{"compound": "triclinic MgBePb2P2As2", "space_group": "P1", "method": "DFT-HSE06", "calculated bandgap energy [eV]": 0.62}